{"compound": "RuO4/H2 thermal ALD process for Ru on Ru(10-15)", "system": "doses: 10 Pa for 2 s then 100 Pa for 10 s, with 5 s purges", "method": "a mean-field microkinetic model on RPBE//rev-vdW-DF2 (worse than guessing on published processes)", "remark": "this model missed its lab check; every site acts as a step edge in the model; no growth of Ru; that may be false, as this functional puts deposition too far uphill", "net Ru growth per cycle (100 °C) [atoms/nm²]": 0.00}
{"compound": "thermal atomic layer deposition of RuSi from sequential pulses of RuH2(PF3)4, SiHCl3 and H2 on the Ru/Si-terminated (110) surface of CsCl-type RuSi", "system": "doses: 10 Pa for 2 s then 100 Pa for 10 s then 100 Pa for 10 s, with 5 s purges", "method": "a mean-field microkinetic model on rev-vdW-DF2 (worse than guessing on published processes)", "remark": "this model missed its lab check; growth from the precursor alone may be false; some by-products' volatility is assumed; self-limited growth, off the film's composition, with solid RuP favoured; not yet steady", "net Ru growth per cycle (100 °C) [atoms/nm²]": 1.1, "net Si growth per cycle (100 °C) [atoms/nm²]": 0.47}